Computed values

In at the Mo(110)/TiN(111) coincidence interface with N-terminated TiN, solute occupying the most open Mo site, one per 0.98 nm², surface cells matched 14:13, rotated by 0.8°, TiN strained 0.2% and -2.7% by DFT (r2SCAN) (remark: not checked against measurements; an idealized interface, with no sites tried inside the TiN) => segregation energy ΔE_seg from a bulk Mo substitutional site (negative if bound) -0.35 eV